amorphous In-Ga oxide (In:Ga = 1:1), metal with a share of the trapped electrons at an O vacancy (charge 0); r²SCAN ΔSCF (remark: not checked against measurements; a learned potential made the glass; some sites may ionize in a larger cell; some sites aren't minima in HSE06; some sites include a lasting rearrangement of the glass); core-level In 3d binding-energy shift (relative to its element's mean in the defect-free film, mean over 31 sites where that is In) -0.31 eV; core-level In 3d binding-energy shift (relative to its element's mean in the defect-free film, lowest of 31 sites where that is In) -0.82 eV; core-level In 3d binding-energy shift (relative to its element's mean in the defect-free film, highest of 31 sites where that is In) 0.19 eV; scatter (1σ) of the core-level In 3d binding-energy shift (over 31 sites where that is In) 0.26 eV; core-level In 3d binding-energy shift (relative to its element's mean in the defect-free film, mean over the 4 sites where it's bonded to 3 O) -0.16 eV; core-level In 3d binding-energy shift (relative to its element's mean in the defect-free film, mean over the 20 sites where it's bonded to 4 O) -0.30 eV
amorphous indium gallium zinc oxide with an atomic ratio of In:Ga:Zn = 2:1:1, In atom (with a share of the trapped electrons; neighbours O at 2.13, 2.18, 2.23 and 2.28 Å; H at 2.10 Å; nearest metal In at 3.02 Å; 1.98 Å from the defect) at an O vacancy holding one H (charge -1; as H on metal; the missing O was bonded to 2 In and 1 Ga; nearest metals In at 2.0 Å, In at 2.1 Å, Ga at 2.1 Å, Zn at 2.7 Å and Zn at 3.2 Å); LAK ΔSCF on r²SCAN geometries (remark: not checked against measurements; a learned potential made the glass; it may ionize in a larger cell; metals trap two of the electrons, and in HSE06 such forms are almost never as stable as charge +1; without the cell's charged background, about 0.2 eV higher per unit of positive charge); core-level In 3d binding-energy shift (relative to its element's mean in the defect-free film) -0.35 eV
amorphous In-Zn-O with In:Zn = 2:1, In atom (with a share of the trapped electrons; neighbours O at 2.07, 2.40, 2.41 and 2.46 Å; nearest metal In at 3.00 Å; 1.59 Å from the defect) at an O vacancy (charge 0; the missing O was bonded to 3 In and 1 Zn; nearest metals In at 1.6 Å, In at 2.1 Å, In at 2.4 Å, Zn at 2.7 Å and In at 3.7 Å); LAK ΔSCF on r²SCAN geometries (remark: not checked against measurements; a learned potential made the glass; it may ionize in a larger cell); core-level In 3d binding-energy shift (relative to its element's mean in the defect-free film) -0.48 eV
amorphous In-Ga-O with In:Ga = 2:1, In atom (with a share of the trapped electrons; neighbours O at 2.16, 2.19, 2.20 and 2.30 Å; nearest metal In at 2.77 Å; 4.82 Å from the defect) at interstitial H (charge -1; as a hydroxyl; nearest metals In at 2.4 Å, In at 2.5 Å, In at 2.5 Å, In at 2.6 Å and Ga at 3.0 Å); r²SCAN ΔSCF (remark: not checked against measurements; a learned potential made the glass; metals trap two of the electrons, and in HSE06 such forms are almost never as stable as charge +1; includes a lasting rearrangement of the glass; without the cell's charged background, about 0.2 eV higher per unit of positive charge); core-level In 3d binding-energy shift (relative to its element's mean in the defect-free film) -0.15 eV